| formula | symmetry | theory | result |
|---|---|---|---|
| PdF2 | Pa-3 | PET-OMAD-S (machine-learned potential) | Hill shear modulus 23.94 GPa; Hill-averaged Young's modulus 67.15 GPa; stiffness matrix element C11 137.6 GPa; stiffness matrix element C12 103.2 GPa; stiffness matrix element C44 29.88 GPa; ν (Hill average) 0.402 |
| Hf$_{3}$VMoC$_{5}$ | Cm | PET-OMat-S (machine-learned potential) | Hill shear modulus 167.5 GPa; Hill-averaged Young's modulus 411.7 GPa; ν (Hill average) 0.229; longitudinal sound velocity v$_{l}$ (polycrystalline) 6.628 km/s; transverse acoustic velocity v$_{T}$ in polycrystalline form 3.931 km/s; Debye temperature from elastic constants 576.4 K |
| AuBiO$_{2}$ | P2$_{1}$/m | r2SCAN+D3(BJ) | Hill shear modulus 21.61 GPa; Hill-averaged Young's modulus 58.78 GPa; ν (Hill average) 0.360 |
| Cd2Zn5S5Se2 | R3m | Stillinger-Weber (force field) | Hill shear modulus 36.03 GPa; Hill-averaged Young's modulus 93.72 GPa; stiffness matrix element C11 127.8 GPa; stiffness matrix element C12 51.87 GPa; stiffness matrix element C13 51.92 GPa; stiffness matrix element C33 138.3 GPa |
| Ta$_{2}$Co$_{2}$Al | P4/mbm | PET-OMat-S (machine-learned potential) | Hill shear modulus 78.49 GPa; Hill-averaged Young's modulus 207.0 GPa; stiffness matrix element C11 246.5 GPa; stiffness matrix element C12 156.4 GPa; stiffness matrix element C13 154.7 GPa; stiffness matrix element C33 290.8 GPa |
| TaNb$_{3}$W$_{2}$Mo$_{6}$ | Immm | SevenNet-0 (machine-learned potential) | Hill shear modulus 41.49 GPa; Hill-averaged Young's modulus 117.8 GPa; ν (Hill average) 0.420; longitudinal sound velocity v$_{l}$ (polycrystalline) 5.084 km/s; transverse acoustic velocity v$_{T}$ in polycrystalline form 1.888 km/s; Debye temperature from elastic constants 249.7 K |
| Zn$_{5}$SeTe$_{4}$ | I-4m2 | SevenNet-l3i5 (machine-learned potential) | Hill shear modulus 20.07 GPa; Hill-averaged Young's modulus 52.83 GPa; stiffness matrix element C11 80.47 GPa; stiffness matrix element C12 23.46 GPa; stiffness matrix element C13 40.22 GPa; stiffness matrix element C33 61.59 GPa |
| Pt$_{2}$AuSn$_{4}$ | R-3m | PET-OMat-S (machine-learned potential) | Hill shear modulus 23.92 GPa; Hill-averaged Young's modulus 65.96 GPa; stiffness matrix element C11 116.6 GPa; stiffness matrix element C12 75.55 GPa; stiffness matrix element C13 68.26 GPa; stiffness matrix element C33 167.3 GPa |